{"compound": "Y4RhIr3", "space_group": "P4/mmm", "method": "DFT (r2SCAN)", "interband ε2 at 3 eV": 8.1, "interband ε2 at 5 eV": 13}